Calculated properties

[a mean-field microkinetic model on RPBE//rev-vdW-DF2 (worse than guessing on published processes)] thermal-mode ALD Pt on Pt(111) (precursor: PtF₆, co-reactant: CH₃CH(CH₃)OH), doses: 10 Pa for 2 s then 100 Pa for 10 s, with 5 s purges (remark: this model missed its lab check; etching; that may be false, as this functional puts deposition too far uphill): net Pt growth per cycle at 200 °C = -4.2 atoms/nm², net Pt growth per cycle at 300 °C = -220 atoms/nm², net Pt growth per cycle at 400 °C = -47000 atoms/nm²